Task: estimate the DFT (r2SCAN) result for AcAlO3 (Pm-3m).
Answer: formation enthalpy -3.6 eV/atom

Task: estimate the r2SCAN+rVV10 result for the rubidium iridium indium hydride Rb<sub>2</sub>IrInH<sub>6</sub> (Fm-3m).
Answer: formation enthalpy -0.3 eV/atom